Sr2IrIn2As3 (P-6m2) was studied in r2SCAN, where its energy of formation equals -0.8 eV/atom.
Within r2SCAN+rVV10, La2CuSbSe5 (Ima2) is found to have an energy of formation of -1.4 eV/atom.
Zr2CuSb3 (P-4m2) was studied in r2SCAN, where its energy of formation equals -0.5 eV/atom.
Within r2SCAN, YScTe2S2 (P1) is found to have an energy of formation of -1.6 eV/atom.
LaCuZnAs2 (P3m1) was studied in r2SCAN, where its energy of formation equals -0.8 eV/atom.
LiAlAs2 (Pca21) was studied in r2SCANh, where its energy of formation equals -0.5 eV/atom.
Within r2SCAN, cinnabar-type mercury(II) selenide (P3121) is found to have an energy of formation of -0.3 eV/atom. In the lab, HgSe (F-43m) shows a formation enthalpy of -10.4 kcal/mol, or -0.225 eV/atom (298 K).
Within r2SCAN+U, NiMnO3 (Pnma) is found to have an energy of formation of -1.5 eV/atom.
LiSr6Ga6TaO18 (R-3) was studied in r2SCAN, where its energy of formation equals -2.6 eV/atom.
Tc2GaAlGe2 (P4mm) was studied in r2SCAN, where its energy of formation equals -0.4 eV/atom.
Sr2Rh3Ir2B4 (Fmmm) was studied in r2SCAN, where its energy of formation equals -0.6 eV/atom.
Within r2SCAN+rVV10, Cs6Ba2Pd (P-3m1) is found to have an energy of formation of -0.1 eV/atom.